Calculated properties

When a vacancy of O in InGaZnO4 [P2/m] (with its cations ordered, on the O site with 1 Ga + 3 In neighbours at a mean 2.15 Å, net spin 0 μB at charge +2 and 1 μB at charge +1, in a metastable form at charge +1) is calculated with DD-r2SCAN (remark: one charge is never the lowest (negative U); such values missed their lab check), the vertical optical transition energy for electron ionization at q = +1 is 1.72 eV and the vertical PL energy, valence band hole captured by the defect at q = +1 is 2.36 eV.
When a Sn-on-Si substitution in Si$_{2}$N$_{2}$O (disilicon dinitride oxide) [Cmc2$_{1}$, orthorhombic] (μ$_{tot}$(q = -1) = 1 μB, μ$_{tot}$(q = -2) = 0 μB) is calculated with r²SCAN (remark: one charge is never the lowest (negative U); such energies were too low in their lab check), the vertical optical transition energy for electron ionization at q = -2 is 3.77 eV, the vertical PL energy, valence band hole captured by the defect at q = -2 is 1.86 eV and the vertical absorption energy for exciting a valence band electron to the defect at charge -1 is 5.62 eV.
When the Si self-interstitial in α-quartz silicon dioxide (N↑ − N↓ equivalent to 0 μB at q = +4 and 1 μB at q = +3, higher-lying local minimum at q = +3) is calculated with HISS (remark: one charge is never the lowest (negative U); an unsure charge correction; such values missed their lab check), the vertical optical transition energy for electron ionization at q = +3 is 8.84 eV and the vertical PL energy, valence band hole captured by the defect at q = +3 is 0.14 eV.
We ran r²SCAN on interstitial Ir in monoclinic HfO2 [P21/c] (net spin 1 μB at charge +4 and 0 μB at charge +3) (remark: an unsure charge correction; the host also self-traps holes; such energies were too low in their lab check) and found that its vertical absorption energy for exciting a valence band electron to the defect at charge +4 is 1.03 eV.
When an O monovacancy in ZnO (zinc(II) oxide) (μ$_{tot}$(q = +2) = 0 μB, μ$_{tot}$(q = +1) = 1 μB) is calculated with DD-r2SCAN (remark: one charge is never the lowest (negative U); such values missed their lab check), the vertical optical transition energy for electron ionization at q = +1 is 2.20 eV and the vertical PL energy, valence band hole captured by the defect at q = +1 is 1.15 eV.
We ran r²SCAN on a S-on-C substitution in 4H-silicon carbide (hexagonal C site, spin moment 0 μB in charge state +2 and 1 μB in charge state +1) (remark: such energies were too low in their lab check) and found that its vertical optical transition energy for electron ionization at q = +1 is 1.13 eV and its vertical PL energy, valence band hole captured by the defect at q = +1 is 1.48 eV.
We ran HISS on an interstitial C atom in beta-silicon nitride (N↑ − N↓ equivalent to 1 μB at q = +1 and 2 μB at q = 0, higher-lying local minimum at q = 0) (remark: such values missed their lab check) and found that its vertical optical transition energy for electron ionization at q = 0 is 4.68 eV and its vertical PL energy, valence band hole captured by the defect at q = 0 is 1.94 eV.
When C on O's site in β-Ga2O3 [C2/m] (on the O site with 3 Ga neighbours at a mean 1.91 Å, net spin 1 μB at charge +3 and 0 μB at charge +2, in a metastable form at charge +3) is calculated with r²SCAN (remark: it has rearranged away from the named sites; one charge is never the lowest (negative U); the host also self-traps holes; such energies were too low in their lab check), the vertical absorption energy for exciting a valence band electron to the defect at charge +3 is 2.16 eV.
We ran r²SCAN on an In monovacancy in InP (indium(III) phosphide) (μ$_{tot}$(q = -2) = 1 μB, μ$_{tot}$(q = -3) = 0 μB) (remark: such energies were too low in their lab check) and found that its vertical absorption energy for exciting a valence band electron to the defect at charge -2 is 1.02 eV.
When an Ir-on-Ga substitution in GaN (gallium(III) nitride) (μ$_{tot}$(q = 0) = 2 μB, μ$_{tot}$(q = -1) = 3 μB) is calculated with r²SCAN (remark: such energies were too low in their lab check), the vertical optical transition energy for electron ionization at q = -1 is 0.88 eV and the vertical PL energy, valence band hole captured by the defect at q = -1 is 1.49 eV.
We ran r²SCAN on a Br-on-O substitution in corundum (aluminium oxide) (μ$_{tot}$(q = 0) = 1 μB, μ$_{tot}$(q = -1) = 0 μB) (remark: one charge is never the lowest (negative U); such energies were too low in their lab check) and found that its vertical optical transition energy for electron ionization at q = -1 is 2.34 eV and its vertical PL energy, valence band hole captured by the defect at q = -1 is 4.81 eV.
When a Si monovacancy in zinc blende Si$_{0.5}$Ge$_{0.5}$ (ordered alloy, total magnetic moment 3 μB for q = -1 and 2 μB for q = -2) is calculated with HISS (remark: the spin is unsure; such values missed their lab check), the vertical optical transition energy for electron ionization at q = -2 is 0.38 eV, the vertical PL energy, valence band hole captured by the defect at q = -2 is 0.97 eV and the vertical absorption energy for exciting a valence band electron to the defect at charge -1 is 1.34 eV.
When a Hg-on-Zr substitution in m-zirconium oxide (N↑ − N↓ equivalent to 0 μB at q = 0 and 1 μB at q = -1, higher-lying local minimum at q = 0) is calculated with DD-r2SCAN (remark: a lower electronic state was found; one charge is never the lowest (negative U); the host also self-traps holes; such values missed their lab check), the vertical absorption energy for exciting a valence band electron to the defect at charge 0 is 2.41 eV.
We ran HSE06 on a Bi-on-In substitution in bixbyite indium sesquioxide [Ia$\bar{3}$, cubic] (6-coordinate In site, mean In–O bond length 2.19 Å, spin-only moments 0 μB (charge +2) and 1 μB (charge +1), charge +2 in a higher-lying local minimum) (remark: such energies were too low in their lab check) and found that its vertical optical transition energy for electron ionization at q = +1 is 1.88 eV.
We ran HSE06 on In on Si's site next to a vacancy of Si in diamond cubic Si [Fd-3m] (net spin 2 μB at charge -1 and 1 μB at charge -2) (remark: it has rearranged away from the named sites; the spin is unsure; such energies were too low in their lab check) and found that its vertical optical transition energy for electron ionization at q = -2 is 0.06 eV and its vertical PL energy, valence band hole captured by the defect at q = -2 is 1.08 eV.
When P on Si's site in HfSiO4 [I41/amd] (net spin 0 μB at charge -1 and 1 μB at charge -2) is calculated with r²SCAN (remark: it has rearranged away from the named sites; one charge is never the lowest (negative U); one charge would lose its carrier to a band; such energies were too low in their lab check), the vertical optical transition energy for electron ionization at q = -2 is 2.08 eV and the vertical PL energy, valence band hole captured by the defect at q = -2 is 3.92 eV.